Simulation summary

r2SCAN run on hexagonal gallium nitride (GaN) [P63mc], magnesium on the gallium sublattice at a threading mixed dislocation with b = 1/3⟨11-23⟩, Burgers vector 1/3⟨11-23⟩, line along [0001], glide plane (1-100), lowest core structure found, one defect per 10.4 Å of line finished: distance between Mg and its closest neighboring atom at the core, charge -1 = 2.11 Å, Löwdin atomic charge of Mg at the dislocation core (defect charge state -1) = 1.62 e, lowest-energy site to core center distance (q = -1) = 3.9 Å, excess Voronoi volume, in the undecorated dislocation core, of the lowest-energy site for defect charge -1 = 16.0 %
r2SCAN run on extra magnesium atom in amorphous SiO2 with an OH content of one group per six Si atoms, charge +2, mean over cells' lowest sites (remark: this method missed its lab check; the glass is a bond-switching model) finished: shortest interatomic distance from Mg = 2.04 Å
r2SCAN run on interstitial Mg in a-Si:H with 10 at.% H, charge 0, mean over cells' lowest sites (remark: this method missed its lab check; a learned potential made the glass) finished: shortest interatomic distance from Mg = 2.60 Å
PBEsol run on cubic Ir [Fm-3m], magnesium replacing iridium at the pure edge (1/2)⟨110⟩ dislocation, Burgers vector 1/2⟨110⟩, line along ⟨112⟩, glide plane (111), one defect per 9.4 Å of line finished: nearest-neighbor distance of Mg in the bulk = 2.72 Å, Löwdin partial charge of Mg in bulk material = 1.16 e
r2SCAN run on an extra Mg atom in hydrogenated amorphous silicon carbide (SiC:H) with 42% H, charge +1, mean over cells' lowest sites (remark: this method missed its lab check; the glass is a bond-switching model; charge or spin leaves the guest in some cells) finished: shortest interatomic distance from Mg = 2.10 Å
r2SCAN run on an extra Mg atom in amorphous SiOₓ with x = 1.5, charge +2, mean over cells' lowest sites (remark: this method missed its lab check; the glass is a bond-switching model) finished: shortest interatomic distance from Mg = 2.01 Å